clean (111) surface of bixbyite Y$_{2}$O$_{3}$, ligand transfer O* + NbCl5 → O-NbCl4* + Cl*, which hands Cl to a top Y atom (originally bonded to 5 O), lateral cell area of 1.94 nm² | RPBE//r2SCAN+rVV10 (remark: not checked against measurements; a higher saddle may lie on the way; the ligand ends on another atom) | intrinsic barrier from the adsorbed state: 1.46 eV | transition state energy with respect to the separated reactants: -0.83 eV | reverse activation energy: 1.87 eV
α-cristobalite SiO$_{2}$(101) at a single-silanol coverage of 4.9 groups/nm², etch step (*O)3SiF + HCl(g) + H2O(g) → (*O)2SiClF + *OH + H2O(g) (HCl breaking the Si-O back bond, with H2O as the proton's relay), periodic slab with a lateral area of 1.63 nm² | HSE06-D3(BJ)//r2SCAN+rVV10 with a CCSD(T) cluster correction (remark: r2SCAN+rVV10 missed its lab check on barriers; a higher saddle may lie on the way; a proton is already shared or passed in the adsorbed state) | ΔE‡ relative to the adsorbed reactants: 2.01 eV